Calculated properties

[SevenNet-0 (machine-learned potential)] Mn2BaPAs [I4mm]: lowest zone-center optical phonon frequency (negative if imaginary) = 75.35 cm⁻¹
[PBEsol] CuTi4Sc [P4/mmm]: resistivity ρ at 300 K = 73 μΩ cm
[r2SCAN+D3(BJ)+SOC] ZrSn3S6Te2 [P3m1]: electronic DOS in a window of about ±0.4 eV centered on the Fermi energy = 0.184 states/eV per atom
[r2SCAN] NiPd2Ta [P4/mmm], (001) plane strained biaxially by -1.2%: a = 3.784 Å, unit-cell parameter c = 3.950 Å, mass per unit volume = 13.28 g/cm3, average nearest-neighbor distance ⟨d_NN⟩ = 2.676 Å, d_min(Ta–first shell) = 2.676 Å, distance from tantalum to the furthest atom in its first coordination sphere = 2.735 Å
[PBEsol] Ca2HFCl2 [P-4m2] (remark: without LO-TO splitting): maximum zone-center phonon frequency (no LO-TO splitting) = 943 cm⁻¹
[BEEF-vdW] TlIrNbLi [F-43m]: formation energy per atom = -0.1 eV per atom
[PBEsol+DMFT] L12 Pd3Sn [Pm-3m]: maximum PM-phase persistent d-shell moment = 0.015 Bohr magnetons, maximum short-time (τ = 0) d-shell moment = 0.673 Bohr magnetons, mass enhancement m*/m = 1.026
[PET-OMat-S (machine-learned potential)] Ni2TiSi2 [P4/mbm]: C44 = 38.94 GPa, Poisson's ratio (Voigt–Reuss–Hill average) = 0.334, aggregate compressional wave velocity V_P = 6.533 km s⁻¹, shear sound speed (polycrystalline) = 3.265 km s⁻¹, Debye temperature Θ_D from the average sound velocity = 472.2 K
[PET-OMat-S (machine-learned potential)] SnScTe [P4/nmm]: bulk modulus B = 56 GPa
[HSE06] post-perovskite magnesium metasilicate, under +1.12% shear between [010] and [100]: calculated band-gap energy = 7.1 eV; vs measured: unstrained MgSiO3 (enstatite, Pbca): band gap 8.8 eV (300 K, normal-incidence specular reflectance)
[HSE06+D3(BJ)] Bi2SrO4 [C2/m], -1% [001] uniaxial strain: calculated smallest valence-to-conduction band gap at the same k-point = 3.813 eV, strain energy per atom = 0.188 meV atom⁻¹, stress along the uniaxial loading direction (positive for tension) = -0.370 GPa
[PBEsol] PdCo5 [P-3m1], pressurized to 10 GPa: lowest zone-center optical phonon frequency (negative if imaginary) = 77.28 cm⁻¹